First-principles data

compound  symmetry  theory  result  experimental value
monoclinic Mn₃Ca₂O₈  C2/m, no. 12  HSE06 with independent particles  Vd (HSE06 bands) 16.4; electronic dielectric constant ε∞ (HSE06, IPA) 4.67; linear absorption coefficient at a wavelength of 193 nm from HSE06 hybrid-functional bands 87.93 per μm  -
cubic Ti₃SiO₈  P4̄3m, no. 215  r2SCAN  shear modulus of elasticity 73 GPa; modulus of elasticity 200 GPa  -
tetragonal Co₂FeMn(221) slab  P4/mmm, no. 123  r2SCAN  surface energy γ 2.7 J/m²  -
hexagonal CoO  -  r²SCAN+U  shear modulus of elasticity 35 GPa; modulus of elasticity 97 GPa  CoO (Fm-3m): shear modulus 72 GPa (polycrystal, 298 K); CoO (cubic, Fm-3m): Young's modulus 186 GPa (polycrystal, 293 K)